Relaxed structures from a DFT study of Ga on Ge's site next to interstitial H in Ge (Fd-3m); at the measured lattice

They can include metastable forms, forms that only their symmetry keeps from distorting, and reference structures, such as a clean host or a free molecule. Many lattices were held, and may come from another functional. Learned potentials proposed many of the starting structures, and made any amorphous part.

A supercell with the defect (1 Ga, 63 Ge and 1 H atoms), relaxed in r2SCAN:
65
Lattice="-11.3141 0.0001 0 -0.0001 11.3155 0 0 0 -11.3156" pbc="T T T"
Ge -10.608 0.707 -10.607
Ge -4.956 0.709 -10.616
Ge -7.775 3.54 -10.604
Ge -2.123 3.541 -10.621
Ge -10.606 6.359 -10.616
Ge -4.948 6.367 -10.612
Ge -7.774 9.192 -10.621
Ge -2.122 9.194 -10.604
Ge -6.359 2.127 -9.195
Ge -0.72 2.126 -9.212
Ge -9.188 4.956 -9.195
Ge -3.534 4.95 -9.201
Ge -6.365 7.781 -9.201
Ge -0.688 7.769 -9.212
Ge -9.189 10.595 -9.212
Ge -3.547 10.627 -9.212
Ge -7.77 0.689 -7.797
Ge -2.154 0.738 -7.81
Ge -10.626 3.544 -7.797
Ge -4.952 3.544 -7.777
Ge -7.771 6.363 -7.777
Ge -2.123 6.369 -7.789
Ge -10.576 9.162 -7.81
Ge -4.946 9.192 -7.789
Ga -0.951 10.365 -6.619
Ge -3.54 2.132 -6.371
Ge -9.162 2.153 -6.416
Ge -6.364 4.95 -6.368
Ge -0.706 4.962 -6.37
Ge -9.183 7.775 -6.371
Ge -3.565 7.751 -6.363
Ge -6.353 10.61 -6.371
H -0.102 11.216 -5.407
Ge -4.944 0.709 -4.953
Ge -7.773 3.542 -4.957
Ge -2.12 3.545 -4.96
Ge -10.606 6.371 -4.953
Ge -7.77 9.195 -4.96
Ge -4.966 6.349 -4.949
Ge -2.168 9.148 -4.94
Ge -10.404 0.911 -4.738
Ge -6.36 2.123 -3.542
Ge -0.721 2.19 -3.471
Ge -9.192 4.955 -3.542
Ge -3.532 4.955 -3.538
Ge -6.359 7.783 -3.538
Ge -0.718 7.776 -3.543
Ge -9.126 10.594 -3.471
Ge -3.539 10.598 -3.543
Ge -7.74 0.714 -2.083
Ge -2.124 0.694 -2.123
Ge -4.949 3.539 -2.128
Ge -10.6 3.575 -2.083
Ge -7.776 6.366 -2.128
Ge -2.118 6.368 -2.12
Ge -10.62 9.191 -2.123
Ge -4.947 9.198 -2.12
Ge -9.188 2.126 -0.697
Ge -3.537 2.122 -0.716
Ge -6.361 4.954 -0.711
Ge -0.713 4.969 -0.697
Ge -9.193 7.778 -0.716
Ge -3.532 7.783 -0.71
Ge -6.346 10.602 -0.697
Ge -0.707 10.609 -0.704

A supercell with the defect (1 Ga, 63 Ge and 1 H atoms), relaxed in HSE06:
65
Lattice="-11.3141 0.0001 0 -0.0001 11.3155 0 0 0 -11.3156" pbc="T T T"
Ge -10.607 0.707 -10.608
Ge -4.955 0.709 -10.615
Ge -7.774 3.541 -10.604
Ge -2.125 3.542 -10.624
Ge -10.605 6.36 -10.615
Ge -4.948 6.367 -10.612
Ge -7.773 9.191 -10.624
Ge -2.12 9.195 -10.603
Ge -6.358 2.127 -9.196
Ge -0.719 2.13 -9.217
Ge -9.187 4.957 -9.196
Ge -3.534 4.951 -9.201
Ge -6.364 7.782 -9.201
Ge -0.686 7.771 -9.211
Ge -9.185 10.597 -9.217
Ge -3.545 10.629 -9.212
Ge -7.77 0.688 -7.798
Ge -2.154 0.747 -7.813
Ge -10.627 3.545 -7.798
Ge -4.952 3.544 -7.777
Ge -7.77 6.363 -7.777
Ge -2.123 6.37 -7.789
Ge -10.567 9.161 -7.813
Ge -4.945 9.192 -7.789
Ga -0.948 10.368 -6.628
Ge -9.169 2.146 -6.419
Ge -3.54 2.135 -6.37
Ge -6.367 4.948 -6.369
Ge -0.706 4.963 -6.371
Ge -3.566 7.749 -6.364
Ge -9.18 7.775 -6.37
Ge -6.352 10.61 -6.371
H -0.131 11.188 -5.35
Ge -4.944 0.708 -4.954
Ge -7.779 3.536 -4.959
Ge -2.12 3.546 -4.958
Ge -10.606 6.371 -4.954
Ge -7.769 9.196 -4.958
Ge -4.969 6.346 -4.949
Ge -2.169 9.146 -4.942
Ge -10.414 0.901 -4.741
Ge -6.36 2.124 -3.544
Ge -0.719 2.192 -3.47
Ge -9.191 4.955 -3.544
Ge -3.532 4.957 -3.539
Ge -6.358 7.784 -3.539
Ge -0.717 7.778 -3.545
Ge -9.123 10.597 -3.47
Ge -3.538 10.599 -3.545
Ge -7.738 0.716 -2.083
Ge -2.124 0.695 -2.123
Ge -4.95 3.539 -2.129
Ge -10.599 3.577 -2.082
Ge -7.775 6.365 -2.129
Ge -2.118 6.37 -2.121
Ge -10.619 9.192 -2.124
Ge -4.945 9.198 -2.121
Ge -9.187 2.128 -0.698
Ge -3.538 2.122 -0.718
Ge -6.36 4.954 -0.712
Ge -0.713 4.971 -0.698
Ge -9.192 7.778 -0.718
Ge -3.53 7.785 -0.709
Ge -6.344 10.603 -0.698
Ge -0.706 10.61 -0.705

A supercell with the defect (1 Ga, 63 Ge and 1 H atoms), relaxed in PBEsol:
65
Lattice="-11.3141 0.0001 0 -0.0001 11.3155 0 0 0 -11.3156" pbc="T T T"
Ge -10.607 0.707 -10.611
Ge -4.949 0.711 -10.61
Ge -7.773 3.541 -10.605
Ge -2.128 3.541 -10.632
Ge -10.604 6.366 -10.61
Ge -4.948 6.367 -10.614
Ge -7.774 9.188 -10.632
Ge -2.118 9.198 -10.601
Ge -6.356 2.131 -9.195
Ge -0.722 2.131 -9.224
Ge -9.184 4.959 -9.196
Ge -3.533 4.95 -9.206
Ge -6.365 7.782 -9.206
Ge -0.683 7.78 -9.205
Ge -9.184 10.594 -9.223
Ge -3.535 10.633 -9.205
Ge -7.768 0.684 -7.807
Ge -2.145 0.75 -7.803
Ge -10.631 3.547 -7.807
Ge -4.952 3.548 -7.776
Ge -7.767 6.363 -7.776
Ge -2.122 6.37 -7.795
Ge -10.564 9.171 -7.803
Ge -4.945 9.193 -7.795
Ga -0.931 10.384 -6.615
Ge -9.181 2.133 -6.434
Ge -3.54 2.139 -6.369
Ge -6.37 4.945 -6.364
Ge -0.705 4.965 -6.374
Ge -3.569 7.746 -6.371
Ge -9.175 7.776 -6.369
Ge -6.35 10.61 -6.374
H -0.185 11.133 -5.258
Ge -4.944 0.709 -4.956
Ge -7.79 3.524 -4.966
Ge -2.118 3.549 -4.959
Ge -10.606 6.371 -4.956
Ge -2.169 9.146 -4.953
Ge -7.766 9.197 -4.959
Ge -4.968 6.347 -4.946
Ge -10.42 0.895 -4.742
Ge -0.719 7.779 -3.55
Ge -3.536 10.597 -3.55
Ge -6.363 2.123 -3.549
Ge -0.718 2.197 -3.468
Ge -9.192 4.952 -3.549
Ge -3.529 4.959 -3.537
Ge -6.356 7.787 -3.537
Ge -9.118 10.598 -3.468
Ge -7.733 0.716 -2.08
Ge -2.123 0.694 -2.129
Ge -4.953 3.54 -2.134
Ge -10.598 3.582 -2.08
Ge -7.775 6.362 -2.134
Ge -2.115 6.373 -2.12
Ge -10.62 9.192 -2.128
Ge -4.942 9.2 -2.12
Ge -9.186 2.129 -0.7
Ge -3.54 2.121 -0.725
Ge -6.36 4.955 -0.714
Ge -0.711 4.977 -0.694
Ge -9.194 7.775 -0.725
Ge -3.528 7.787 -0.708
Ge -6.338 10.604 -0.694
Ge -0.705 10.61 -0.708

A supercell with the defect (1 Ga, 63 Ge and 1 H atoms), relaxed in RPBE:
65
Lattice="-11.3141 0.0001 0 -0.0001 11.3155 0 0 0 -11.3156" pbc="T T T"
Ge -10.607 0.708 -10.613
Ge -4.948 0.712 -10.608
Ge -7.773 3.542 -10.606
Ge -2.13 3.542 -10.635
Ge -10.603 6.367 -10.608
Ge -4.947 6.368 -10.615
Ge -7.773 9.185 -10.635
Ge -2.116 9.199 -10.597
Ge -6.356 2.132 -9.195
Ge -0.721 2.133 -9.228
Ge -9.183 4.959 -9.195
Ge -3.532 4.951 -9.206
Ge -6.364 7.783 -9.206
Ge -0.679 7.784 -9.2
Ge -9.181 10.594 -9.228
Ge -3.531 10.637 -9.2
Ge -7.766 0.682 -7.809
Ge -2.141 0.761 -7.8
Ge -10.632 3.548 -7.809
Ge -4.952 3.55 -7.776
Ge -7.765 6.363 -7.776
Ge -2.121 6.372 -7.796
Ge -10.554 9.175 -7.8
Ge -4.943 9.194 -7.796
Ga -0.928 10.387 -6.613
Ge -9.19 2.125 -6.44
Ge -3.541 2.141 -6.366
Ge -6.374 4.941 -6.363
Ge -0.707 4.965 -6.374
Ge -3.573 7.742 -6.371
Ge -9.173 7.774 -6.366
Ge -6.35 10.609 -6.374
H -0.19 11.128 -5.243
Ge -4.944 0.708 -4.956
Ge -7.797 3.518 -4.971
Ge -2.119 3.55 -4.958
Ge -10.606 6.371 -4.956
Ge -2.173 9.143 -4.954
Ge -7.765 9.197 -4.958
Ge -4.972 6.343 -4.945
Ge -10.426 0.889 -4.743
Ge -6.365 2.123 -3.551
Ge -9.191 4.95 -3.551
Ge -0.718 7.78 -3.551
Ge -3.535 10.597 -3.551
Ge -0.719 2.198 -3.467
Ge -3.529 4.96 -3.536
Ge -6.355 7.787 -3.536
Ge -9.117 10.596 -3.467
Ge -7.731 0.717 -2.079
Ge -2.123 0.694 -2.129
Ge -4.954 3.54 -2.137
Ge -10.597 3.585 -2.079
Ge -7.775 6.361 -2.137
Ge -2.115 6.375 -2.12
Ge -10.621 9.192 -2.129
Ge -4.94 9.2 -2.12
Ge -9.185 2.129 -0.701
Ge -3.542 2.119 -0.727
Ge -6.361 4.954 -0.715
Ge -0.712 4.979 -0.693
Ge -9.195 7.773 -0.727
Ge -3.527 7.789 -0.705
Ge -6.336 10.604 -0.693
Ge -0.706 10.61 -0.708
